Compound & System & Theory & Remark & Result \\
\hline
interstitial Cl in amorphous InGaZnO4 (cooled at 3 K/ps) & at a site where it rests at charge -1 as a chloride ion, with Cl bonded to Zn at 2.41 Å, In at 2.58 Å, Fermi level at the conduction band minimum, against ½Cl2 & DFT (r2SCAN) & a learned potential made the glass; not checked against measurements; one site in one model & energy required to form the defect in charge state -1 -0.26 eV \\
near-interface N vacancy in Si4O5N2/Si(001) & 1.0 Å into the amorphous Si4O5N2 from interface 2, site bonded to 3 Si, E_F at the VBM of Si, vs. N2 molecules & HISS & one site in one model; the defect moves or rebonds away from this site; not checked against measurements & formation energy of the +1 charge state 3.05 eV; formation energy of the 0 charge state 3.65 eV; formation energy of the -1 charge state 5.25 eV \\
BBB on the Si-terminated IrSi(011) surface (axes b < a < c) & - & rev-vdW-DF2 & this method missed its lab check & formation energy w.r.t. BH3(g) + H2(g) -1.66 eV \\
a-InGaZnO (In:Ga:Zn = 1:1:4) with one O atom replaced by N & relative to half a molecule each of N2 and O2, electron chemical potential at the CBM, O site with original nearest neighbours Zn at 1.90, 1.91 Å and In at 2.07 Å & DD-PBE0 & a learned potential made the glass; not checked against measurements, and a related check on crystals missed; a single hole may be bound too weakly; one site in one model; may include the glass's own relaxation & energy required to form the defect in charge state 0 4.44 eV \\
Ti(C6H6)(ads) on Si-terminated TiSi2(111), C54 phase & - & RPBE//rev-vdW-DF2 & the same calculation in rev-vdW-DF2 missed its lab check & energy of formation from Ti(s), CH4(g) and H2(g) 5.80 eV \\
oxygen interstitial defect in a-In-Ga-O, In/Ga = 3/1 & peroxide when q = 0, with d(O–In) = 2.20, 2.24 Å for one O, d(O–Ga) = 1.89 Å and d(O–In) = 2.14 Å for the other, ε_F at the CBM, O-rich limit (½O2 reference) & hybrid DFT (HSE06) & a learned potential made the glass; not checked against measurements, and a related check on crystals missed; one site in one model & energy required to form the defect in charge state 0 0.71 eV; energy required to form the defect in charge state -2 -0.40 eV \\
a-InGaZnO (In:Ga:Zn = 3:1:1) with one O atom replaced by N & on the oxygen site formerly bound to gallium at 1.86 Å, zinc at 2.06 Å and indium at 2.34 and 2.48 Å, Fermi energy at the conduction band edge, with respect to ½N2 and ½O2 & DFT (r2SCAN) & a learned potential made the glass; not checked against measurements, and a related check on crystals missed; one site in one model & energy required to form the defect in charge state +1 4.62 eV; energy required to form the defect in charge state -1 4.34 eV \\
HfCl2 adsorbed on Si-terminated HfSi(210) (axes b < c < a) & - & r2SCAN+rVV10//rev-vdW-DF2 & the same calculation in rev-vdW-DF2 missed its lab check & energy of formation from Hf(s), HCl(g) and H2(g) -4.31 eV \\
CH3CH2C(O)CHCHCCHCH adsorbed on the Mo(110) surface & - & r2SCAN+rVV10//rev-vdW-DF2 & the same calculation in rev-vdW-DF2 missed its lab check & E_f [CH4(g)/H2O(g)/H2(g) reference] 5.29 eV \\
single-atom H adsorbate on the mixed Al+Rh termination of RhAl(110) & - & r2SCAN+rVV10//rev-vdW-DF2 & the same calculation in rev-vdW-DF2 missed its lab check & E_form (ref. H2(g)) -0.60 eV \\
EtCp adsorbed on Co/Si-terminated CoSi2(110) & - & rev-vdW-DF2 & this method missed its lab check & formation energy w.r.t. CH4(g) + H2(g) 6.04 eV \\
N on O's site in amorphous In-Zn oxide (In:Zn = 2:1) & at an O site originally bonded to Zn at 2.09 Å, In at 2.15 Å, In at 2.17 Å, In at 2.21 Å, Fermi level at the conduction band minimum, against ½N2 and ½O2 & DFT (r2SCAN) & a learned potential made the glass; not checked against measurements, and a related check on crystals missed; one site in one model; in a larger cell the conduction band may take its electrons & energy required to form the defect in charge state -1 4.57 eV \\
adsorbed SiI2N(CH3)2 on Si-terminated tetragonal WSi2(112) & - & optB88-vdW//rev-vdW-DF2 & the same calculation in rev-vdW-DF2 missed its lab check & E_form relative to CH4, NH3, SiH4, HI and H2 gases -2.03 eV \\
CH3N(CH)CH3 on Al/Co-terminated CoAl(110) & - & RPBE//rev-vdW-DF2 & the same calculation in rev-vdW-DF2 missed its lab check; some starts fell apart, so it may be short-lived & E_f [CH4(g)/NH3(g)/H2(g) reference] 3.90 eV \\
SiOC(CH3)(CHC(CH3)(O)) adsorbed on Si-terminated PtSi(011) (axes b < a < c) & - & optB88-vdW//rev-vdW-DF2 & the same calculation in rev-vdW-DF2 missed its lab check & formation energy with CH4(g), H2O(g), SiH4(g) and H2(g) as reference species 2.90 eV \\
F on O's site in amorphous In-Ga-Zn oxide (In:Ga:Zn = 2:1:3) & at an O site originally bonded to Zn at 1.89 Å, In at 2.05 Å, In at 2.12 Å, Fermi level at the conduction band minimum, against ½F2 and ½O2 & HSE06 (relaxed in HSE06) & a learned potential made the glass; not checked against measurements; one site in one model; includes a lasting rearrangement of the glass & energy required to form the defect in charge state -1 0.32 eV \\
molecular N2 at an interstitial site in a-In-Zn-O (In:Zn atomic ratio 1:1) & adjacent to a void, where the charge 0 state is an N2 molecule with no metal bound to either N, Fermi energy at the conduction band edge, relative to gaseous N2 & HSE06 (relaxed in HSE06) & a learned potential made the glass; not checked against measurements; without dispersion; one site in one model & energy required to form the defect in charge state 0 1.16 eV \\
interstitial H near the SiO2/Si0.75Ge0.25(001) interface, with Si0.75Ge0.25 strained to match Si & 5.6 Å into the amorphous SiO2 from interface 1, bonded to 1 O at charge +1, bonded to 1 Si at charge -1, Fermi level at the VBM of Si0.75Ge0.25, against H2 molecules & DFT (r2SCAN) & one site in one model; its depth differs with its charge; not checked against measurements & formation energy of the -1 charge state 2.17 eV \\
CH3C(CH)CH2 adsorbed on Al/Sc-terminated Al3Sc(111) & - & RPBE//rev-vdW-DF2 & the same calculation in rev-vdW-DF2 missed its lab check & formation energy w.r.t. CH4(g) + H2(g) 4.39 eV \\
CH2C(CH2)CHO adsorbed on Ru(0001) & - & RPBE//rev-vdW-DF2 & the same calculation in rev-vdW-DF2 missed its lab check & E_f [CH4(g)/H2O(g)/H2(g) reference] 4.94 eV \\
CoH(tmeda)Cl adsorbed on Co(0001) & tmeda: tetramethylethylenediamine & rev-vdW-DF2 & this method missed its lab check; some starts fell apart, so it may be short-lived & formation energy referenced to solid Co and gas-phase CH4, NH3, HCl and H2 2.84 eV \\
a-InGaZnO (In:Ga:Zn = 1:1:2) with one O atom replaced by F & E_F = E_CBM, chemical potentials from ½F2 and ½O2, O site with bonds of 1.90 Å to Ga, 2.08 and 2.25 Å to Zn and 2.09 Å to In before substitution & HISS & a learned potential made the glass; not checked against measurements; one site in one model; includes a lasting rearrangement of the glass & energy required to form the defect in charge state +1 -0.08 eV \\
hydrogen interstitial defect in a-In-Ga-O, In/Ga = 1/1 & averaged over sites, Fermi level at E_C, chemical potential from ½H2 & DD-PBE0 & a learned potential made the glass; not checked against measurements & energy required to form the defect in charge state +1 -0.35 eV; formation energy of the defect with charge -1 (non-hydride configurations excluded at charge -1) 0.77 eV \\
CH3CNC(CH2)CH2 on Al-terminated θ-CuAl2(001) & - & rev-vdW-DF2 & this method missed its lab check & E_f [CH4(g)/NH3(g)/H2(g) reference] 4.26 eV \\
Mo(HBr)(NH) on Mo/N-terminated β-Mo2N(001) & - & rev-vdW-DF2 & this method missed its lab check & formation energy relative to Mo(s), HBr(g), NH3(g) and H2(g) 0.35 eV \\
cyclo[CCH(O)CH2CH2CCHCH2CH2] adsorbed on Rh(111) & - & RPBE//rev-vdW-DF2 & the same calculation in rev-vdW-DF2 missed its lab check & E_f [H2O(g)/CH4(g)/H2(g) reference] 10.69 eV \\
interstitial Cl in amorphous In2O3 & at a site where it rests at charge -1 as a chloride ion, with Cl bonded to In at 2.52 Å, In at 2.68 Å, In at 2.81 Å, Fermi level at the conduction band minimum, against ½Cl2 & hybrid DFT (HSE06) & a learned potential made the glass; not checked against measurements; one site in one model; includes a lasting rearrangement of the glass & energy required to form the defect in charge state -1 0.18 eV \\
surface-bound Al(N(CH3)2)F on the (100) facet of RuAl terminated by aluminum atoms & - & r2SCAN+rVV10//rev-vdW-DF2 & the same calculation in rev-vdW-DF2 missed its lab check & formation energy referenced to solid Al and gas-phase CH4, NH3, HF and H2 -0.97 eV \\
a vacancy of Zr in amorphous Zr41Si11N48 & mean over sites & DFT (r2SCAN) & not checked against measurements; a learned potential made the glass; sites were chosen for an easy hop of the host's atom & vacancy formation energy relative to bulk Zr 3.45 eV \\
CH2CCH adsorbed on Si-terminated MnP-type RhSi(011) (axes b < a < c) & - & r2SCAN+rVV10//rev-vdW-DF2 & the same calculation in rev-vdW-DF2 missed its lab check & formation energy w.r.t. CH4(g) + H2(g) 3.84 eV \\
ZrCpCl2 adsorbed on Si-terminated ZrSi2(021) (axes c < a < b) & - & rev-vdW-DF2 & this method missed its lab check & formation energy relative to Zr(s), CH4(g), HCl(g) and H2(g) -0.53 eV \\
N on O's site in amorphous In-Ga oxide (In:Ga = 1:5) & at an O site originally bonded to Ga at 1.85 Å, Ga at 1.86 Å, In at 2.18 Å, Fermi level at the conduction band minimum, against ½N2 and ½O2 & DFT (r2SCAN) & a learned potential made the glass; not checked against measurements, and a related check on crystals missed; a single hole may be bound too weakly; one site in one model & energy required to form the defect in charge state 0 4.40 eV \\